{"formula": "bare MgO(100)", "case": "surface Mg atom (bonded to 4 O, and to F of the adsorbate; 0.1 Å below the adsorbate-free surface's top heavy atom) beside reacted hexafluorobutadiene (split into C4F5 (on Mg and O) and F (on Mg)), coverage 0.71 per nm²", "xc": "HSE06 ΔSCF on r2SCAN+rVV10 geometries", "remark": "its lab check passed, but had no case like this; its calibration, in a metal, may not carry over; other products may be lower", "Mg 2p3/2 BE (vs. E_vac of the adsorbate-free surface, one-point calibration to experiment) [eV]": 54.39}
{"formula": "bare monoclinic HfO2(-111)", "case": "Mg atom (bonded to 3 C, and to 3 O of the surface) of intact adsorbed MgCp2, coverage 0.76 per nm²", "xc": "HSE06 ΔSCF on r2SCAN+rVV10 geometries", "remark": "its lab check passed, but had no case like this; partly dissociated, with a bond stretched by over 18%; its calibration, in a metal, may not carry over", "Mg 2p3/2 BE (vs. E_vac of the adsorbate-free surface, one-point calibration to experiment) [eV]": 55.51}